## Pd3Cu2Ag (P-3m1)
EAM (force field) results
volume: 14 Å³/atom

## WAgGa (P4/nmm)
GGA-PBEsol results
remark: without LO-TO splitting
highest zone-center phonon frequency: 225 cm-1

## ordered MoS0.5SeTe0.5 (P3m1)
LDA results
formation energy: -0.5 eV/atom

## LaNi2Ga (P63/mmc)
GGA-PBEsol results
lowest optical phonon at the zone centre (negative if imaginary): 49.10 cm⁻¹
resistivity from phonons at 300 K (in the basal plane): 23.37 μΩ cm
resistivity from phonons at 300 K (along c): 51.72 μΩ cm
electron-phonon coupling constant λ: 0.519
electrons' mean free path at 300 K: 4.223 nm

## In3B2P3As2 (Imm2)
r²SCAN results
remark: without LO-TO splitting
highest zone-center phonon frequency: 614 cm-1

## CsCd4P2As (P4/mmm)
r²SCAN results
hole mass (harmonic mean over directions): 0.292 m_e

## Zn2TiSe2S2 (Fmm2)
GGA-PBEsol results
shear modulus (Hill average): 17.90 GPa
Young's modulus (Hill average): 46.05 GPa
Poisson's ratio (Hill average): 0.286
longitudinal speed of sound in a polycrystal: 3.770 km/s
transverse speed of sound in a polycrystal: 2.063 km/s

## LaScGa2 (P4/mmm), +1% uniaxial strain along [001]
HSE results
volume: 23 Å³/atom

## RuRhInSn (F-43m)
SOGGA11 results
formation energy: -0.2 eV/atom

## SrCa2NP (P4/mmm)
HSE results
formation energy: -1.0 eV/atom

## stannite-type Ag2ZnSnS4, +1% (110) biaxial strain
HSE results
lowest optical phonon at the zone centre (negative if imaginary): 49.56 cm⁻¹

## Al4P2AsSb (P3m1)
M06-2X results
calculated band gap: 3.1 eV

## Sr3As2 (P-3m1)
r²SCAN results
remark: doubtful: it relaxed to a cell whose proportions differ from the given one's by over 8%
formation energy: -1.3 eV/atom
experiment: Sr3As2 (phase not stated): formation enthalpy -147.3 kcal/mol (298 K)

## TiSiC2 (P-4m2)
r²SCAN results
hole mass (harmonic mean over directions): 1.233 m_e

## Al6WO12 (R-3)
TASK results
calculated band gap: 4.0 eV

## NaBi2TaO6 (R3), +3% biaxial strain in the (10-10) plane
HSEsol results
calculated smallest direct gap: 4.213 eV